DFT results

1. Al2Rh in Fd-3m: DFT (r2SCAN) Rh 4d PDOS at EF (states/eV/Rh atom) 0.43, Al 3p PDOS at EF (states/eV/Al atom) 0.29
2. Nb2TaHf in Fm-3m: DFT (r2SCAN) Hf 5d PDOS at EF (states/eV/Hf atom) 1.43, Ta 5d PDOS at EF (states/eV/Ta atom) 1.13, Nb 4d PDOS at EF (states/eV/Nb atom) 1.57
3. In6PdY in P4/mmm: DFT (r2SCAN) Y 4d PDOS at EF (states/eV/Y atom) 0.58, Pd 4d PDOS at EF (states/eV/Pd atom) 0.14, In 5s PDOS at EF (states/eV/In atom) 0.085, In 5p PDOS at EF (states/eV/In atom) 0.16
4. Al3Cu2PtZr3 in P-62m: DFT (r2SCAN) Zr 4d PDOS at EF (states/eV/Zr atom) 0.82, Pt 5d PDOS at EF (states/eV/Pt atom) 0.11, Cu 3d PDOS at EF (states/eV/Cu atom) 0.15, Al 3p PDOS at EF (states/eV/Al atom) 0.17
5. Al2ZnCa2 in C2/m: DFT (r2SCAN) Ca 3d PDOS at EF (states/eV/Ca atom) 0.52, Zn 3d PDOS at EF (states/eV/Zn atom) 0.012, Al 3p PDOS at EF (states/eV/Al atom) 0.80
6. PtNbTa in Fmm2: DFT (r2SCAN) Ta 5d PDOS at EF (states/eV/Ta atom) 0.82, Nb 4d PDOS at EF (states/eV/Nb atom) 0.82, Pt 5d PDOS at EF (states/eV/Pt atom) 0.30
7. ordered Zr2.5Ti0.5Zn2 in P4/mmm: DFT (r2SCAN) Zr 4d PDOS at EF (states/eV/Zr atom) 0.68, Ti 3d PDOS at EF (states/eV/Ti atom) 0.86, Zn 3d PDOS at EF (states/eV/Zn atom) 0.010
8. In3Ni2Sr in Cmcm: DFT (r2SCAN) Sr 4d PDOS at EF (states/eV/Sr atom) 0.52, Ni 3d PDOS at EF (states/eV/Ni atom) 0.73, In 5s PDOS at EF (states/eV/In atom) 0.037, In 5p PDOS at EF (states/eV/In atom) 0.39